Crystal & Case & Method & E$_{mix}$ (reference: Bi$_{3}$SbSe$_{6}$ and Bi$_{3}$SbS$_{6}$ sheets of the same type) [meV/atom] \\
\hline
Bi$_{6}$S$_{11}$Sb$_{2}$Se & ultrathin sheet & MACE-MPA-0 (machine-learned potential) & 4.868 \\